Simulation summary

3C-SiC (F-43m) with Ti on 1.56% of the Si sites (7.6×10²⁰ cm⁻³) (periodic array of neutral dopants, at the undoped r2SCAN lattice, no spin-orbit coupling) was studied in HSE06 on r2SCAN geometries (remark: not checked against measurements), where its lowest Ti d-level centroid in the CB, E − E$_{VBM}$ equals 3.94 eV, its onset of the lowest Ti d-derived states in the conduction band above the valence band maximum equals 3.60 eV, its upper edge of the lowest Ti d-derived band in the conduction band, above the VBM equals 4.45 eV, its electron filling of the lowest Ti d-derived level in the conduction band equals 0.0 % and its share on Ti of the lowest Ti d level in the conduction band equals 61 %.